First-principles data

crystal	case	theory	remark	result
a-InGaZnO (In:Ga:Zn = 3:2:1)	O atom (bonded to 4 In; 3.11 Å from the defect) at interstitial H (charge +1; as a hydroxyl; nearest metals In at 2.6 Å, In at 2.7 Å, In at 2.7 Å, Ga at 2.8 Å and In at 3.0 Å)	HSE06 on r2SCAN geometries	such values missed their lab check; a learned potential made the glass	quadrupole coupling C_Q of ¹⁷O -2.44 MHz
amorphous Ga-Zn mixed oxide with a molar Ga-to-Zn ratio of 5:1	O atom (bonded to 4 Ga; to 3 Ga without the defect; 3.72 Å from the defect) at an O vacancy (charge +2; the missing O was bonded to 3 Ga; nearest metals Ga at 2.3 Å, Ga at 2.3 Å, Ga at 2.9 Å, Ga at 3.0 Å and Zn at 3.3 Å)	LAK on r2SCAN geometries	such values missed their lab check; a learned potential made the glass; includes a lasting rearrangement of the glass	quadrupole coupling C_Q of ¹⁷O -2.71 MHz
non-crystalline InGaZnO₄	O atom (bonded to 2 Ga and 1 Zn; 3.83 Å from the defect) at an O vacancy holding one H (charge -1; as H on metal; the missing O was bonded to 2 In, 1 Ga and 1 Zn; nearest metals In at 1.8 Å, Zn at 1.9 Å, Ga at 2.3 Å, In at 2.6 Å and Zn at 3.0 Å)	HSE06 on r2SCAN geometries	such values missed their lab check; a learned potential made the glass; it may ionize in a larger cell; metals trap two of the electrons, and in HSE06 such forms are almost never as stable as charge +1	quadrupole coupling C_Q of ¹⁷O 5.91 MHz
amorphous In-Ga oxide (In:Ga = 3:1)	O atom (bonded to 4 In; 3.60 Å from the defect) at an O vacancy holding one H (charge -1; as H on metal; the missing O was bonded to 3 In and 1 Ga; nearest metals Ga at 1.7 Å, In at 1.9 Å, In at 2.4 Å, In at 2.5 Å and In at 3.6 Å)	LAK on r2SCAN geometries	such values missed their lab check; a learned potential made the glass; it may ionize in a larger cell; metals trap two of the electrons, and in HSE06 such forms are almost never as stable as charge +1	quadrupole coupling C_Q of ¹⁷O 1.48 MHz
a-InGaZnO (In:Ga:Zn = 10:1:1)	O atom (bonded to 3 In and 1 Zn; 3.69 Å from the defect) at an O vacancy with one H 3.6 Å away (charge -1; as H on metal; the missing O was bonded to 3 In and 1 Zn; the metals nearest to the vacant site are In at 1.7 Å, In at 2.0 Å, In at 2.3 Å, In at 3.5 Å and In at 3.9 Å)	LAK on r2SCAN geometries	such values missed their lab check; a learned potential made the glass; it may ionize in a larger cell; metals trap two of the electrons, and in HSE06 such forms are almost never as stable as charge +1	quadrupole coupling C_Q of ¹⁷O 1.38 MHz
a-InGaZnO (In:Ga:Zn = 2:1:2)	O atom (bonded to 2 Ga and 1 Zn; 3.82 Å from the defect) at interstitial H (charge +1; as a hydroxyl; nearest metals Zn at 2.5 Å, In at 2.7 Å, Zn at 2.7 Å, In at 2.8 Å and In at 3.5 Å)	r2SCAN	such values missed their lab check; a learned potential made the glass; includes a lasting rearrangement of the glass	quadrupole coupling C_Q of ¹⁷O 4.77 MHz; field-gradient asymmetry η 0.34
amorphous Ga2O3	O atom (bonded to 3 Ga; 3.45 Å from the defect) (the higher in coupling of 2 such) at an O vacancy with one H 2.4 Å away (charge -1; as H on metal; the missing O was bonded to 4 Ga; the metals nearest to the vacant site are Ga at 1.2 Å, Ga at 1.5 Å, Ga at 3.2 Å, Ga at 3.4 Å and Ga at 3.4 Å)	HSE06 on r2SCAN geometries	such values missed their lab check; a learned potential made the glass; metals trap two of the electrons	quadrupole coupling C_Q of ¹⁷O 5.08 MHz
a-InGaZnO (In:Ga:Zn = 5:1:6)	O atom (bonded to 2 In and 2 Zn at 1.95 to 2.16 Å), melt-quench model no. 5, without defects	HSE06 on r2SCAN geometries	such values missed their lab check; a learned potential made the glass	quadrupole coupling C_Q of ¹⁷O 0.84 MHz
amorphous In-Ga oxide (In:Ga = 1:5)	O atom (bonded to 1 In and 2 Ga; 3.04 Å from the defect) at interstitial H (charge +1; as a hydroxyl; nearest metals Ga at 2.4 Å, Ga at 2.5 Å, Ga at 2.7 Å, Ga at 2.7 Å and In at 3.5 Å)	LAK on r2SCAN geometries	such values missed their lab check; a learned potential made the glass; includes a lasting rearrangement of the glass	quadrupole coupling C_Q of ¹⁷O 4.01 MHz
amorphous In-Ga mixed oxide with a molar In-to-Ga ratio of 2:1	O atom (bonded to 1 In and 2 Ga; 2.93 Å from the defect) at an O vacancy holding one H (charge +1; as H on metal; the missing O was bonded to 2 In and 2 Ga; nearest metals In at 1.9 Å, Ga at 2.0 Å, In at 2.1 Å, Ga at 2.9 Å and Ga at 3.6 Å)	LAK on r2SCAN geometries	such values missed their lab check; a learned potential made the glass; includes a lasting rearrangement of the glass	quadrupole coupling C_Q of ¹⁷O 4.38 MHz
a-InGaZnO (In:Ga:Zn = 1:3:2)	O atom (bonded to 1 In, 1 Ga and 2 Zn; 3.81 Å from the defect) at an O vacancy holding two H (charge +2; as one H on metal and a hydroxyl; the missing O was bonded to 2 Ga and 2 Zn; nearest metals Zn at 1.5 Å, Ga at 1.9 Å, Zn at 2.2 Å, Ga at 2.3 Å and Ga at 3.3 Å)	HSE06 on r2SCAN geometries	such values missed their lab check; a learned potential made the glass	quadrupole coupling C_Q of ¹⁷O 2.87 MHz
amorphous In-Ga oxide (In:Ga = 1:1)	O atom (bonded to 2 In and 1 Ga; 3.84 Å from the defect) at an O vacancy holding two H (charge +2; as one H on metal and a hydroxyl; the missing O was bonded to 2 In and 2 Ga; nearest metals Ga at 2.0 Å, In at 2.3 Å, Ga at 2.3 Å, In at 3.0 Å and In at 3.3 Å)	r2SCAN	such values missed their lab check; a learned potential made the glass	quadrupole coupling C_Q of ¹⁷O 4.92 MHz; field-gradient asymmetry η 0.17
amorphous Ga-Zn mixed oxide with a molar Ga-to-Zn ratio of 2:1	O atom (bonded to 2 Ga and 1 Zn; 3.00 Å from the defect) at an O vacancy (charge 0; the missing O was bonded to 2 Ga and 1 Zn; nearest metals Ga at 1.4 Å, Ga at 1.7 Å, Zn at 2.1 Å, Ga at 3.5 Å and Ga at 3.8 Å)	r2SCAN	such values missed their lab check; a learned potential made the glass	quadrupole coupling C_Q of ¹⁷O 5.08 MHz; field-gradient asymmetry η 0.83
amorphous In-Zn oxide (In:Zn = 1:5)	O atom (bonded to 1 In and 3 Zn at 1.97 to 2.18 Å) (the lower in coupling of 2 such), defect-free, quenched sample 3	HSE06 on r2SCAN geometries	such values missed their lab check; a learned potential made the glass	quadrupole coupling C_Q of ¹⁷O 1.66 MHz
amorphous In-Ga-Zn oxide (In:Ga:Zn = 1:1:4)	O atom (bonded to 2 In and 2 Zn; 3.05 Å from the defect) (the lower in coupling of 2 such) at an O vacancy holding one H (charge -1; as H on metal; the missing O was bonded to 1 In, 1 Ga and 2 Zn; nearest metals Ga at 1.9 Å, Zn at 2.1 Å, In at 2.4 Å, Zn at 2.6 Å and In at 3.3 Å)	HSE06 on r2SCAN geometries	such values missed their lab check; a learned potential made the glass; it may ionize in a larger cell; metals trap two of the electrons, and in HSE06 such forms are almost never as stable as charge +1	quadrupole coupling C_Q of ¹⁷O 1.88 MHz
amorphous In-Zn mixed oxide with a molar In-to-Zn ratio of 1:3	O atom (bonded to 1 In and 3 Zn at 1.97 to 2.07 Å), melt-quench model no. 7, without defects	HSE06 on r2SCAN geometries	such values missed their lab check; a learned potential made the glass	quadrupole coupling C_Q of ¹⁷O -3.58 MHz
amorphous In-Ga-Zn oxide (In:Ga:Zn = 2:3:1)	O atom (bonded to 3 In and 1 Zn; 3.23 Å from the defect) at an O vacancy (charge +2; the missing O was bonded to 1 In and 2 Ga; nearest metals Ga at 1.9 Å, In at 2.0 Å, Ga at 2.2 Å, In at 2.9 Å and Ga at 3.6 Å)	HSE06 on r2SCAN geometries	such values missed their lab check; a learned potential made the glass; includes a lasting rearrangement of the glass; the sign means little, as η is near 1	quadrupole coupling C_Q of ¹⁷O -1.64 MHz
amorphous In-Zn mixed oxide with a molar In-to-Zn ratio of 5:1	O atom (bonded to 3 In; 3.33 Å from the defect) at interstitial H (charge -1; as a hydroxyl; nearest metals Zn at 2.3 Å, Zn at 2.6 Å, In at 2.7 Å, In at 2.7 Å and In at 3.0 Å)	HSE06 on r2SCAN geometries	such values missed their lab check; a learned potential made the glass; it may ionize in a larger cell; metals trap two of the electrons, and in HSE06 such forms are almost never as stable as charge +1; includes a lasting rearrangement of the glass	quadrupole coupling C_Q of ¹⁷O 3.75 MHz
amorphous Ga-Zn oxide (Ga:Zn = 1:1)	O atom (bonded to 2 Ga and 1 Zn at 1.85 to 2.00 Å), defect-free, quenched sample 5	r2SCAN	such values missed their lab check; a learned potential made the glass; the sign means little, as η is near 1	quadrupole coupling C_Q of ¹⁷O -3.97 MHz; field-gradient asymmetry η 0.98
a-InGaZnO (In:Ga:Zn = 3:1:1)	O atom (bonded to 2 In and 1 Zn; to 2 In and 2 Zn without the defect; 3.19 Å from the defect) at an O vacancy (charge +2; the missing O was bonded to 2 In and 2 Zn; nearest metals Zn at 2.1 Å, In at 2.2 Å, In at 2.4 Å, Zn at 3.1 Å and In at 3.8 Å)	LAK on r2SCAN geometries	such values missed their lab check; a learned potential made the glass	quadrupole coupling C_Q of ¹⁷O 3.76 MHz
amorphous In-Ga-Zn oxide (In:Ga:Zn = 2:1:3)	O atom (bonded to 4 Zn; 2.89 Å from the defect) at an O vacancy holding two H (charge 0; as two H on metals; the missing O was bonded to 1 Ga and 3 Zn; nearest metals Zn at 1.9 Å, Zn at 2.0 Å, Zn at 2.5 Å, Ga at 3.2 Å and Zn at 3.3 Å)	LAK on r2SCAN geometries	such values missed their lab check; a learned potential made the glass	quadrupole coupling C_Q of ¹⁷O 2.87 MHz
amorphous In-Zn oxide (In:Zn = 1:2)	O atom (bonded to 1 In and 2 Zn; to 1 In and 3 Zn without the defect; 2.81 Å from the defect) at an O vacancy holding one H (charge +1; as H on metal; the missing O was bonded to 1 In and 3 Zn; nearest metals Zn at 1.9 Å, Zn at 2.0 Å, In at 2.3 Å, Zn at 2.6 Å and Zn at 3.4 Å)	LAK on r2SCAN geometries	such values missed their lab check; a learned potential made the glass	quadrupole coupling C_Q of ¹⁷O -1.53 MHz
a-InGaZnO (In:Ga:Zn = 1:4:1)	O atom (bonded to 1 In and 2 Ga; 3.23 Å from the defect) at interstitial H (charge -1; as a hydroxyl; nearest metals In at 2.4 Å, Ga at 2.5 Å, Ga at 2.7 Å, In at 2.8 Å and In at 2.8 Å)	LAK on r2SCAN geometries	such values missed their lab check; a learned potential made the glass; metals trap two of the electrons, and in HSE06 such forms are almost never as stable as charge +1; includes a lasting rearrangement of the glass	quadrupole coupling C_Q of ¹⁷O 6.25 MHz
amorphous Ga-Zn mixed oxide with a molar Ga-to-Zn ratio of 1:5	O atom (bonded to 1 Ga and 3 Zn; 3.16 Å from the defect) at an O vacancy holding one H (charge -1; as H on metal; the missing O was bonded to 1 Ga and 3 Zn; nearest metals Ga at 1.6 Å, Zn at 1.7 Å, Zn at 2.1 Å, Zn at 2.2 Å and Zn at 3.0 Å)	LAK on r2SCAN geometries	such values missed their lab check; a learned potential made the glass; it may ionize in a larger cell; metals trap two of the electrons, and in HSE06 such forms are almost never as stable as charge +1	quadrupole coupling C_Q of ¹⁷O -2.20 MHz